Computed values

otherwise chlorine-covered silicon (001)-(2×1) surface, reaction AsCl3(g) → AsCl2* + Cl* (dissociative adsorption) at the two atoms of one dimer (bare Si and bare Si), 2.36 nm² cell / r2SCAN+rVV10 / zero-point correction to the reaction energy (from the separated reactants to the product) 0.05 eV